Simulation summary

r2SCAN meta-GGA predicts that CoNi5Al6 in Cmmm has a second-order elastic constant C44 of 139 GPa, a second-order elastic constant C55 of 138 GPa and a second-order elastic constant C66 of 47.4 GPa.

r²SCAN+rVV10 gives AuSb5 in C2/m a nearest-neighbour bond length d(Au–Sb) of 2.73 Å and a distance between nearest antimony atoms of 3.00 Å.